First-principles data

orthorhombic AgCoAlO3 (Imm2) | PBE (remark: not the ground state) | electronic DOS in a window of about ±0.4 eV centered on the Fermi energy 0.304 states/eV per atom | near-E_F spin polarization -90.62 % | maximum atom-resolved spin moment 2.347 μ_B
monoclinic Zr3TiSi4 (Pm), aluminum-for-silicon substitution (AlSi) (site 2 of 4), 1/16 substitution | PBEsol | electronic DOS in a window of about ±0.4 eV centered on the Fermi energy 0.356 states/eV per atom